* ordered AgI0.5Br0.5 (Amm2, no. 38): HSE06@PBE theoretical bandgap 1.3 eV
* W2Mo2S7Se (Pm), -1.6% biaxial strain in the (001) plane: GFN1-xTB (tight binding) (remark: doubtful: it relaxed to a cell whose proportions differ from the given one's by over 8%) theoretical bandgap 1.5 eV
* ordered Ge0.25Si0.75O2 (C2, no. 5): LAK theoretical bandgap 5.4 eV
* FePtPdNi (Pmmm, no. 47), -3.6% biaxial strain in the (010) plane, other dimensions held: WC theoretical bandgap 0.0 eV
* FeNiB (Fmmm, no. 69), -3% biaxial strain in the (010) plane: optB88-vdW theoretical bandgap 0.0 eV
* InTaAs2Cl2 (Pm, no. 6), +1.6% biaxial strain in the (001) plane, other dimensions held: PBE+D3(BJ) theoretical bandgap 0.0 eV
* InI (Cmcm): LDA theoretical bandgap 0.9 eV
* ordered W0.5Mo0.5S1.5Te0.5 (P3m1, no. 156): HSE theoretical bandgap 0.6 eV
* TaV6N7 (R-3, no. 148): GGA-PBEsol theoretical bandgap 0.0 eV
* Hg3CdS2Te2 (P4/mmm), at 6 GPa: GGA-PBE theoretical bandgap 0.0 eV
* MgZnSSe (P3m1): GGA-PBE theoretical bandgap 1.8 eV
* RbInClBr (P4mm, no. 99): HSE06@PBE theoretical bandgap 3.3 eV